First-principles data

[DFT-PBEsol] w-BN (P6₃mc, hexagonal), neutral native boron interstitial (Bᵢ), 36-atom cell, N-rich: E_form = 14.70 eV